First-principles data

Compound, Symmetry, System, Theory, Remark, Result
m-HfO2, -, "interstitial fluorine atom, total magnetization (μB): 2 for q = +1, 1 for q = 0, metastable minimum for q = 0", HISS + one-dimensional multiphonon theory with HSE06 coupling, "the same atoms are lower as another defect; the host also self-traps holes; from an extrapolated curve; near or past the s-wave limit, so it only shows fast capture; such values missed their lab check badly, and real capture can be far faster", "direct non-radiative multiphonon capture cross-section for holes at 300 K, defect initially in charge state 0 1.5e-14 cm²"
α-Si3N4, -, "interstitial hydrogen atom, growth conditions chosen to minimise the dopant's formation energy, H chemical potential -0.71 eV referenced to the element", r²SCAN with HSE06 band edges, a lower state may be missing; not checked against measurements, "formation energy (charge +1, Fermi level at VBM) -1.26 eV; formation energy (charge 0, Fermi level at VBM) 3.09 eV; formation energy (charge -1, Fermi level at VBM) 6.22 eV; defect formation enthalpy with the Fermi energy at midgap 1.80 eV"
180° domain wall on (010) in polar orthorhombic (Pca21) Zr0.982Si0.018O2, -, "tetragonal order parameter reversed, polar layers in phase, local symmetry Pbca, one randomly generated arrangement with 168 sites", r²SCAN+rVV10, not checked against measurements, DW energy -20 mJ/m²
the gas-phase ion-pair formation e⁻ + SiF3 → SiF2⁺ + F⁻ + e⁻, -, -, PBE0-D3(BJ)//ωB97X-D3(BJ), not checked against measurements, 0 K thermochemical limit for the reaction 11.90 eV
a-Al2O3 on a-Si3N4, -, O atom (bonded to 2 Si at 1.61 to 1.69 Å with an angle of 139°; 0.6 Å into the amorphous Si3N4 from the interface) in a stack, r²SCAN ΔSCF on HSE06 geometries, atoms' shifts narrowly missed their lab check; one small model of the interface; the band offset between the layers probably has the wrong sign, O 1s CLS vs. mean BE inside a-Al2O3 0.50 eV
Al-for-Hf substitution at the (010)-plane 180° ferroelectric domain wall in o-phase (Pca2_1) Hf0.5Zr0.5O2, -, "with the tetragonal pattern kept and the polar layers in register, cations ordered in planes that alternate along c, at +1% biaxial strain across the polar axis, charge -1, defect at (0, 0, 0) of the non-polar parent's cell, one defect per 53 Å² of wall", r²SCAN on r²SCAN+rVV10 geometries, "not checked against measurements; the wall slides freely from some places; the wall is held partway through a step, so it depends on the defects' spacing; uncorrected for its images' field, which can attract the wall", E_b to the domain wall (positive if attractive) 0.390 eV
low-density a-InGaZnO4 model with ρ = 5.24 g·cm⁻³, -, "In atom (with a share of the trapped electrons; neighbours O at 2.19, 2.22, 2.25 and 2.42 Å; nearest metal In at 2.93 Å; 1.65 Å from the defect) at an O vacancy (charge 0; the missing O was bonded to 2 In and 1 Zn; nearest metals In at 1.6 Å, In at 1.7 Å, Zn at 2.2 Å, Ga at 3.2 Å and Zn at 3.3 Å)", r²SCAN, not checked against measurements; a learned potential made the glass; with the core hole its sign may differ, "In 1s binding energy shift in the initial-state approximation, relative to the In mean in the pristine film 0.68 eV; change in the atom's initial-state In 1s binding energy on introducing the defect 0.53 eV"
LiAg2Ge, Fm-3m, "averaged over orientations, single crystal with fully diffuse surfaces", r²SCAN+SOC + a Boltzmann size-effect model, not checked against measurements; its bulk resistivity comes from a calculation that missed its lab check; the phonons aren't converged, "295 K resistivity of a square nanowire, 5 nm × 5 nm cross-section 36.5 μΩ·cm; 295 K resistivity of a square nanowire, 10 nm × 10 nm cross-section 24.8 μΩ·cm; 295 K resistivity of a square nanowire, 20 nm × 20 nm cross-section 19.0 μΩ·cm; 295 K resistivity of a square nanowire, 50 nm × 50 nm cross-section 15.6 μΩ·cm"
"t-ZrO2 (101) slab in vacuum (P42/nmc, 5 cation layers)", -, "Miller indices referred to a 3.6 × 3.6 × 5.2 Å cell, 1 HF adsorbed per 45 Å² surface cell on each side", r²SCAN+rVV10, not checked against measurements, mean cation–OH bond distance for 2-fold coordinated OH at the surface 2.24 Å; ⟨q_Bader⟩ of μ_2-OH at the surface -0.70 e
dissociation step *Si2 → 2 *Si on the (110) facet of IrAl terminated by both Al and Ir, -, -, r²SCAN+rVV10//rev-vdW-DF2, not checked against measurements, energy of reaction with all species adsorbed separately -0.82 eV
AlClBr2 → AlClBr + Br (gas phase), -, -, PBE0-D3(BJ)//ωB97X-D3(BJ), not checked against measurements, bond dissociation energy at 0 K 4.11 eV
substitutional fluorine impurity (F_O) in amorphous In-Ga-Zn-O of composition In:Ga:Zn = 1:4:1, -, "O site, first coordination shell in the undefected structure: 2 Ga (1.87, 2.10 Å) + 1 In (2.18 Å)", HSE06 (relaxed in HSE06), a learned potential made the glass; not checked against measurements; one site in one model, transition level ε(+1/−1) measured down from the CBM -0.89 eV
gas-phase reaction SiH2Me2 → SiH2Me + Me, -, -, PBE0-D3(BJ), -, Si-C internuclear distance to the outgoing ligand in the undissociated reactant 1.871 Å; total WMBO to the leaving ligand 0.93; relaxed bond stiffness (inverse compliance) of the bond being cleaved 288 N/m; sum of Bader atomic charges over the leaving ligand in the reactant -0.69 e; electronic dissociation energy to frozen fragments 418 kJ/mol
amorphous TiO2 substrate (OH density 4.1/nm²) after the Ru(EtCp)2 precursor chemisorbs on O-H* and loses one ligand as EtCpH to leave O-Ru(EtCp)*, -, "reaction Ru(EtCp)* + H2 → RuH(EtCp)* + H* (with that H on an atom that held the fragment), 1.46 nm² supercell", HSE06-D3(BJ)//r²SCAN+rVV10, not checked against measurements; includes a rearrangement of the surface; one patch of a glass that a learned potential made; the adsorbed molecule has a nearly broken bond, activation barrier from the adsorbed state 0.61 eV
diamond-cubic Ge, Fd-3m, "substitutional iridium dopant, spin-polarized, total moment 0 μB at charge state +1 and 1 μB at charge state 0", r²SCAN, "from an extrapolated curve; such barriers missed their lab check, and real ones can be far lower", classical electron capture barrier at charge +1 from the configuration coordinate diagram 1.12 eV
alpha-quartz SiO2, P3221, "F on O's site next to S on O's site, charge -1, atom: S with 2 Si at 2.03 to 2.30 Å and 1 O at 2.62 Å, part of the defect", PBEsol ΔSCF on r²SCAN geometries, "such values missed their lab check, which had only other elements", S 2p XPS chemical shift vs. S on the O site (q = 0) -2.07 eV